Compound; Space group; System; Theory; D(E) averaged from about 0.4 eV below to about 0.4 eV above EF [states/eV per atom]
ZrTiSi2; #26; neutral Ti on the Zr site, calculated in a cell of 32 atoms; GGA-PBEsol; 0.384